Ca2O3SSr2 [Imm2, No. 44] / HSE (remark: doubtful: the cell and its end members may not have kept one structure) / energy of mixing from SrCaO2 and SrCaS2 in the I41/amd structure 173.3 meV/atom
SrCaSO [I41md] / MACE-MPA-0 (machine-learned potential) (remark: doubtful: the cell and its end members may not have kept one structure) / energy of mixing from SrCaO2 and SrCaS2 in the I41/amd structure 122.6 meV/atom